{"formula": "CdHgS2", "sg": "P-4m2", "case": "-2.25% biaxial strain in the (001) plane, other dimensions held", "xc": "MACE-MPA-0 (machine-learned potential)", "remark": "without LO-TO splitting", "ω_max(Γ) [cm^-1]": 277}
{"formula": "intermetallic TiCo2Ta", "sg": "P4/mmm, No. 123", "case": "applied [001]–[110] shear of +3.6%", "xc": "GGA-PBEsol", "DOS near EF (about ±0.4 eV) [states/eV per atom]": 1.093, "maximum site-projected spin moment [μB]": 0.820, "energy difference ΔE with respect to the unstrained lattice [meV per atom]": 3.978, "shear component of the stress tensor [GPa]": 2.610}
{"formula": "magnesium zinc chloride (MgZnCl4)", "sg": "C2/m, No. 12", "case": "(100) in-plane biaxial strain of -0.8%", "xc": "r²SCAN+D4", "CBM effective mass [mₑ]": 0.50}
{"formula": "cobalt palladium nickel germanide (Co2PdNiGe4)", "sg": "Pm, No. 6", "xc": "vdW-DF-cx", "DOS near EF (about ±0.2 eV) [states/eV per atom]": 0.375}